Computed values

| crystal | case | theory | remark | E_des,total (both gaseous products) [eV] |
|---|---|---|---|---|
| GaAs(110) with Ga–OH and As–H termination, one ligand per top-layer atom | etch step *Ga + *OH + HCl(g) + H2O(g) → *Ga-Cl + H2O(g) + H2O(g) (HCl turning OH into H2O, with H2O as the proton's relay), A = 1.35 nm² per surface cell | RPBE//r²SCAN+rVV10 | not checked against measurements; a better way to the gas may need less; the surface is metastable, as it has a lower form | 0.48 |
| GaN(0001) with three NH₂ and one NH₃ per four top-layer Ga atoms, one on each | etch step *Ga + *NH2 + HF(g) + NH3(g) → *Ga-F + NH3(g) + NH3(g) (HF turning NH2 into NH3, with NH3 as the proton's relay), A = 1.05 nm² per surface cell | RPBE//r²SCAN+rVV10 | not checked against measurements; includes a rearrangement after desorption; the polar slab has an unscreened field | -2.21 |